Calculated properties

When TaMo2Te4 [P-1] is calculated with r²SCAN, the shear modulus G is 20 GPa and the Young's modulus is 50 GPa.
We ran GGA-PBEsol on the palladium platinum antimonide Pd5PtSb2 [Pbam] and found that its shear modulus G is 44 GPa and its Young's modulus is 123 GPa.
When intermetallic Ta4Ir5Al [P2/m] is calculated with r²SCAN, the shear modulus G is 108 GPa and the Young's modulus is 287 GPa.
We ran r²SCAN on Zn3Ge7P6 [I-43m] and found that its shear modulus G is 55 GPa and its Young's modulus is 134 GPa.
We ran r²SCAN+rVV10 on Cs2Sc3O2N2 [P-3m1] and found that its shear modulus G is 11 GPa and its Young's modulus is 27 GPa.
When NaBaZrSbO6 [P42/mmc] is calculated with r²SCAN, the shear modulus G is 102 GPa and the Young's modulus is 255 GPa.
We ran r²SCAN on the rhodium bismuth telluride Rh2BiTe [P-6m2] and found that its shear modulus G is 41 GPa and its Young's modulus is 112 GPa.
We ran r²SCAN+rVV10 on LiCdTeCl [I212121] and found that its shear modulus G is 9 GPa and its Young's modulus is 23 GPa.
We ran r²SCAN+U on Ni(VO)2(PO4)2 [P21/c] and found that its shear modulus G is 61 GPa and its Young's modulus is 155 GPa.
When the cobalt nickel bismuth antimonide CoNi4BiSb4 [Cmcm] is calculated with r²SCAN, the shear modulus G is 55 GPa and the Young's modulus is 142 GPa.
We ran r²SCAN on CaTh4(AsO4)6 [C2] and found that its shear modulus G is 53 GPa and its Young's modulus is 138 GPa.
When the scandium zirconium carbide ScZr3C3 [P2/m] is calculated with r²SCAN+rVV10, the shear modulus G is 122 GPa and the Young's modulus is 293 GPa.
We ran r²SCAN on the strontium tin arsenide SrSn4As5 [I4/m] and found that its shear modulus G is 24 GPa and its Young's modulus is 63 GPa.
We ran r²SCAN+rVV10 on Ca5Cu2Ga2As4S2 [R-3m] and found that its shear modulus G is 47 GPa and its Young's modulus is 114 GPa.
When the zirconium tantalum sulfide ZrTaS [P4/nmm] is calculated with r²SCAN, the shear modulus G is 64 GPa and the Young's modulus is 163 GPa.
We ran r²SCAN on Mg3N2 (trimagnesium dinitride) [R-3c] and found that its shear modulus G is 86 GPa and its Young's modulus is 208 GPa.
When (As4S5)(S8)3 [P1] is calculated with r²SCAN+rVV10, the shear modulus G is 4 GPa and the Young's modulus is 11 GPa.
When the nickel vanadium oxide NiV9O15 [P-1] is calculated with r²SCAN, the shear modulus G is 77 GPa and the Young's modulus is 209 GPa.
When intermetallic TiTaOs2 [Fm-3m] is calculated with r²SCAN, the shear modulus G is 123 GPa and the Young's modulus is 324 GPa.
We ran r²SCAN on the nickel copper germanide Ni6CuGe [Fm-3m] and found that its shear modulus G is 86 GPa and its Young's modulus is 228 GPa.
We ran r²SCAN on intermetallic MnCo6Ir2 [P-31m] and found that its shear modulus G is 89 GPa and its Young's modulus is 235 GPa.
We ran r²SCAN+U on elpasolite Cs2NaCeF6 and found that its shear modulus G is 18 GPa and its Young's modulus is 47 GPa.
When TiNbN2 [R-3m] is calculated with GGA-PBEsol, the shear modulus G is 174 GPa and the Young's modulus is 443 GPa.
When the praseodymium scandium sulfide PrScS3 [Pnma] is calculated with r²SCAN, the shear modulus G is 39 GPa and the Young's modulus is 101 GPa.
When KNi12Be8CdAs4 [Pmmm] is calculated with r²SCAN, the shear modulus G is 39 GPa and the Young's modulus is 101 GPa.
When ThO(CO3) (thorium oxycarbonate) [P-62c] is calculated with r²SCAN+rVV10, the shear modulus G is 74 GPa and the Young's modulus is 193 GPa.
When Sc23MoSe24S24 [P1] is calculated with r²SCAN, the shear modulus G is 31 GPa and the Young's modulus is 78 GPa.
We ran r²SCAN on KAl7Si2F30 [P-3] and found that its shear modulus G is 42 GPa and its Young's modulus is 96 GPa.
We ran r²SCAN+rVV10 on intermetallic Sr3Au2 [R-3] and found that its shear modulus G is 12 GPa and its Young's modulus is 33 GPa.
We ran r²SCAN+rVV10 on Sc9Bi5O5 [P-1] and found that its shear modulus G is 43 GPa and its Young's modulus is 111 GPa.
We ran r²SCAN+rVV10 on LiCd4Zn6InS12 [P2/m] and found that its shear modulus G is 22 GPa and its Young's modulus is 57 GPa.
We ran GGA-PBEsol on the technetium gallium germanide TcGaGe [Cmcm] and found that its shear modulus G is 140 GPa and its Young's modulus is 336 GPa.